DFT results

TiV5P6O24 [P1] | r2SCAN+U | elastic constant (C11): 216 GPa | elastic constant (C12): 117 GPa | elastic constant (C13): 112 GPa | elastic constant (C22): 224 GPa | elastic constant (C23): 119 GPa | elastic constant (C33): 236 GPa
AgCu2F6 [C2/m] | r2SCAN meta-GGA | elastic constant (C11): 106 GPa | elastic constant (C12): 79.5 GPa | elastic constant (C13): 60.9 GPa | elastic constant (C22): 128 GPa | elastic constant (C23): 52.3 GPa | elastic constant (C33): 65.8 GPa
TbNiC2 [Amm2] | r2SCAN meta-GGA | elastic constant (C11): 225 GPa | elastic constant (C12): 72.6 GPa | elastic constant (C13): 85.1 GPa | elastic constant (C22): 398 GPa | elastic constant (C23): 160 GPa | elastic constant (C33): 338 GPa
LaSr3Ba2Te6 [C2/m] | r2SCAN+rVV10 | elastic constant (C46): -6.5 GPa
C38H24Co2N6O10 [P-1] | r2SCAN+rVV10 | elastic constant (C24): -10.2 GPa | elastic constant (C25): 4.4 GPa | elastic constant (C26): 11.9 GPa | elastic constant (C34): 7.6 GPa | elastic constant (C35): 37.4 GPa | elastic constant (C36): 12.5 GPa
Pd3Sr4P [Pmm2] | r2SCAN meta-GGA | elastic constant (C44): 22.6 GPa | elastic constant (C55): 23.4 GPa | elastic constant (C66): 20.0 GPa
SnGaIr2Ba [P4/nmm] | r2SCAN meta-GGA | elastic constant (C11): 165 GPa | elastic constant (C12): 71.8 GPa | elastic constant (C13): 88.1 GPa | elastic constant (C33): 143 GPa | elastic constant (C44): 39.0 GPa | elastic constant (C66): 41.5 GPa
Hf2Ga2Al [Fdd2] | r2SCAN meta-GGA | elastic constant (C44): 77.4 GPa | elastic constant (C55): 86.2 GPa | elastic constant (C66): 69.3 GPa
PtGe2 (platinum digermanide) [Cmce] | r2SCAN meta-GGA | elastic constant (C11): 217 GPa | elastic constant (C12): 89.0 GPa | elastic constant (C13): 89.7 GPa | elastic constant (C22): 217 GPa | elastic constant (C23): 99.9 GPa | elastic constant (C33): 222 GPa
MoWSr2O6 [P2_1/c] | r2SCAN+U | elastic constant (C44): 61.1 GPa | elastic constant (C55): 61.0 GPa | elastic constant (C66): 88.0 GPa | elastic constant (C15): -12.5 GPa | elastic constant (C25): -0.1 GPa | elastic constant (C35): 9.3 GPa
BiLa4Sb3 [I4/mmm] | r2SCAN+rVV10 | elastic constant (C11): 138 GPa | elastic constant (C12): 15.4 GPa | elastic constant (C13): 15.5 GPa | elastic constant (C33): 138 GPa | elastic constant (C44): 21.1 GPa | elastic constant (C66): 21.1 GPa
IrHoGe [Pnma] | r2SCAN meta-GGA | elastic constant (C44): 91.7 GPa | elastic constant (C55): 75.1 GPa | elastic constant (C66): 76.3 GPa